Calculated properties

When substitutional Ru on the Al sublattice at the Σ9 (221)/[1-10] STGB in CsCl-type NiAl (solute swapped for an Al atom 1.7 Å from the plane of the boundary, one per 0.74 nm² of boundary area) is calculated with r²SCAN (remark: not checked against measurements), the impurity segregation energy with respect to a substitutional lattice site in bulk NiAl (negative if bound) is -0.97 eV.
When platinum replacing silicon in zircon-type ZrSiO4 is calculated with DD-RSH-CAM, the emission FWHM at 300 K for electron capture in charge state 0 is 0.88 eV.
We ran r²SCAN on an O atom (bonded to 2 In and 2 Zn; 2.77 Å from the defect) at two interstitial H from a split H2 (charge 0; as one H on metal and a hydroxyl; the metals nearest to either H are Zn at 1.8 Å, In at 2.0 Å, Zn at 2.5 Å, In at 2.6 Å and In at 2.6 Å) in amorphous In-Zn oxide (In:Zn = 2:1) (remark: not checked against measurements; a learned potential made the glass; with the core hole its sign may differ) and found that its initial-state O 1s binding energy relative to the average for oxygen in the defect-free film is 0.30 eV and its defect-induced initial-state shift in the O 1s binding energy of the same atom is 0.15 eV.
We ran HSE06 ΔSCF on r2SCAN+rVV10 geometries on a surface Si atom (bonded to 3 N, and to Cl of the adsorbate; 0.2 Å below the adsorbate-free surface's top heavy atom; one of 2 alike) beside reacted Si2Cl6 (split into Cl4Si2 (on N and Si) and 2 × Cl (on Si)) on clean β-Si3N4(0001) surface (adsorbed at a surface density of 0.67 × 10¹⁴ per cm²) (remark: its lab check passed, but had no case like this; the surface is metastable, as it has a lower form; other products may be lower) and found that its Si 2p3/2 binding energy (referenced to the vacuum level of the adsorbate-free surface, calibrated to one measured line) is 107.71 eV and its silicon 2p3/2 core-electron binding energy shift (ΔCEBE) from the same level in the substrate is 0.90 eV.